HSE06 hybrid DFT gives TiO2 [P3221] a theoretical energy band gap of 5.06 eV. Measurements on TiO2 (anatase, I41/amd) find a band gap of 3.29 eV.
AM05 gives Cd$_{2}$TaAlB$_{8}$ [#191] (lattice fixed to that of Mg$_{2}$TaAlB$_{8}$) a theoretical energy band gap of 0.00 eV.
WC gives MgPtIn [#107] a theoretical energy band gap of 0.00 eV.
r2SCAN+D3(BJ) gives LuZrTi2P2 [I4mm] a theoretical energy band gap of 0.00 eV.
r2SCAN+SOC gives Hf$_{4}$Sn$_{2}$Bi$_{3}$Sb$_{3}$ [#42] a theoretical energy band gap of 0.00 eV.
HSE06 hybrid DFT gives RbNa$_{2}$LaI$_{6}$ [#146] a theoretical energy band gap of 4.58 eV.
HISS+SOC predicts that Pb$_{5}$Se$_{4}$Te [#166] has a theoretical energy band gap of 0.23 eV.
HSE06 hybrid DFT predicts that Cs$_{3}$Rb$_{5}$Se$_{4}$ [#6] (lattice fixed to that of Cs$_{3}$Rb$_{5}$Te$_{4}$) has a theoretical energy band gap of 2.21 eV.
BLYP gives Cd$_{2}$Zn$_{3}$O$_{5}$ [#166] a theoretical energy band gap of 0.29 eV. In the lab, Cd0.4Zn0.6O (alloy, wurtzite, P63mc) shows an optical gap of 2.95 eV (direct, electrodeposited polycrystalline film, optical transmission).
r2SCAN+SOC gives Ti3VAl2N2 [P3m1] a theoretical energy band gap of 0.00 eV.
SCAN+rVV10 predicts that CoSn$_{2}$I$_{6}$ [#12] (remark: doubtful: the run may have ended in a false, metastable or unconverged electronic or spin state) has a theoretical energy band gap of 0.00 eV.
evGW0@r2SCAN predicts that wurtzite ZnSe has a theoretical energy band gap of 2.83 eV. In the lab, it shows a band gap of 2.8 eV (wurtzite, 300 K, direct).
HSE06 hybrid DFT predicts that GeBi$_{2}$Se$_{4}$ [#166] (pressurized to 1.5 GPa) has a theoretical energy band gap of 0.68 eV.
HISS gives ZrSnSe$_{2}$Te$_{2}$ [#12] a theoretical energy band gap of 0.00 eV.
PBEsol+D3 predicts that TlInO2 [R-3m] has a theoretical energy band gap of 0.61 eV.
r2SCAN meta-GGA predicts that Fr2CsScF6 [I4/m] has a theoretical energy band gap of 6.87 eV.
HSE06 hybrid DFT gives AlBN$_{2}$ [#115] ((110)-plane biaxial strain: +0.75%) a theoretical energy band gap of 4.44 eV.
HSE06 hybrid DFT gives Li$_{3}$Ag$_{2}$AuAt$_{6}$ [#157] a theoretical energy band gap of 1.79 eV.
TPSSh predicts that NaTlCdSe2 [C2/m] (on the lattice of NaTlCdTe2) has a theoretical energy band gap of 1.62 eV.
LAK gives Ag$_{3}$PoF [#221] a theoretical energy band gap of 0.00 eV.
HISS predicts that MoHgInF$_{6}$ [#149] has a theoretical energy band gap of 2.32 eV.
LAK predicts that tetragonal BaNi$_{2}$P$_{4}$ has a theoretical energy band gap of 0.00 eV.
HSE06 hybrid DFT gives MgRh$_{5}$ [#189] (under biaxial strain of +2% in the (0001) plane, other dimensions fixed) a theoretical energy band gap of 0.00 eV.
HSE06 hybrid DFT predicts that InSbO$_{4}$ [#141] (lattice fixed to that of InPO$_{4}$) has a theoretical energy band gap of 3.76 eV.
HSE06 hybrid DFT predicts that BaPdPt$_{2}$O$_{6}$ [#65] (remark: doubtful) has a theoretical energy band gap of 1.03 eV.
M06-SX predicts that K$_{2}$FeGeTe$_{4}$ [#121] has a theoretical energy band gap of 1.13 eV.
HSE06 hybrid DFT gives ZrAuGe$_{2}$ [#129] a theoretical energy band gap of 0.00 eV.
r2SCAN meta-GGA gives BaGa2SeSTe2 [Ama2] a theoretical energy band gap of 1.52 eV.
HISS predicts that stannite Cu$_{2}$ZnGeSe$_{4}$ [#121] ((001)-plane biaxial strain: +1%) has a theoretical energy band gap of 1.38 eV. Measurements on unstrained Cu2ZnGeSe4 (phase not stated) find a band gap of 1.63 eV (direct).
DFT-LDA predicts that Zr$_{4}$N$_{3}$O [#65] has a theoretical energy band gap of 0.00 eV.
HSE06 hybrid DFT gives Y$_{2}$CuAl [#225] a theoretical energy band gap of 0.00 eV.
DD-RSH-CAM gives Tl2CdZnF6 [Fm-3m] (on the lattice of Cs2CdZnF6) a theoretical energy band gap of 6.80 eV.